Simulation summary

Task: estimate the DFT-PBEsol result for a Cu substitutional on Ni in FeNiB<sub>2</sub> in I-4m2, no. 119 (10% Cu-doped).
Answer: electronic DOS in a window of about ±0.4 eV centered on the Fermi energy 0.550 states/eV per atom, spin polarization near E<sub>F</sub> -37.63 %, total spin moment per cell 7.882 μ_B and largest local magnetic moment (spin contribution) 1.075 μ_B

Q: What does DFT-PBEsol give for a neutral Ba vacancy in tetragonal BaTiO3 in P4mm (under -2.4% of biaxial strain in the (001) plane, 30-atom cell) (remark: doubtful)?
A: The total spin moment per cell is 0.211 μ_B and the largest local magnetic moment (spin contribution) is 0.099 μ_B.

Task: estimate the PET-MAD-S 1.6 (machine-learned potential) result for Al<sub>3</sub>InN<sub>4</sub> in P3m1, no. 156.
Answer: volume 12 Å³/atom

Task: estimate the DFT (LDA) result for Si substituting for As in CsKAs2F12 in P-1 (25% Si).
Answer: total spin moment per cell 1 μ_B and largest local magnetic moment (spin contribution) 0.172 μ_B